- Mg₃Zr₄, (101) thin film, t_film ≈ 9 Å, surface ∥ parent {771}_cubic: hybrid DFT (HSE06) DOS near EF (about ±0.2 eV) 0.761 states/eV per atom
- YRu₂GeSi, (100) thin film, roughly 8 Å in thickness, outermost Ru sites occupied by Fe: DFT (PBEsol) DOS near EF (about ±0.2 eV) 0.797 states/eV per atom, spin polarization ratio near the Fermi energy -29.03 %, maximum local spin moment 2.196 Bohr magnetons
- Y₂Au₂Bi (P4/mbm, No. 127), (100) slab, d_slab = 7.9 Å: optB88-vdW DOS near EF (about ±0.2 eV) 0.755 states/eV per atom
- Pt₂AuZn₆ (C2/m, No. 12), (001) slab, d_slab = 15.7 Å: r2SCAN+SOC DOS near EF (about ±0.2 eV) 0.224 states/eV per atom
- RuNi₈ (I4/mmm, No. 139), (101) slab, d_slab = 12.7 Å: DFT (r2SCAN) DOS near EF (about ±0.2 eV) 0.923 states/eV per atom, spin polarization ratio near the Fermi energy -64.35 %, maximum local spin moment 1.720 Bohr magnetons
- Hf2Ti2BiSb (I4mm), (100) surface, 7.9 Å film: DFT (PBEsol) DOS near EF (about ±0.2 eV) 1.232 states/eV per atom
- MgY2Au (P4/mmm), (110) surface, 10.4 Å film: DFT (PBEsol) DOS near EF (about ±0.2 eV) 0.919 states/eV per atom
- Ca₂Pt₂Sn (Immm, No. 71), (100) slab, d_slab = 8.9 Å: DFT (PBEsol) DOS near EF (about ±0.2 eV) 0.692 states/eV per atom
- Pd3AgZn (C2/m), (001) surface, 21.1 Å film: r2SCAN+SOC DOS near EF (about ±0.2 eV) 0.367 states/eV per atom
- NbO (niobium monoxide), (110) thin film, roughly 10 Å in thickness, outermost Nb sites occupied by Ta: r2SCAN+rVV10 DOS near EF (about ±0.2 eV) 0.524 states/eV per atom
- YPtZnAl2 (I4mm), (100) surface, 8.2 Å film: hybrid DFT (HSE06) DOS near EF (about ±0.2 eV) 0.484 states/eV per atom
- InSnSe₃ (P1̄, No. 2), (001) slab, d_slab = 21.6 Å: optPBE-vdW DOS near EF (about ±0.2 eV) 0.235 states/eV per atom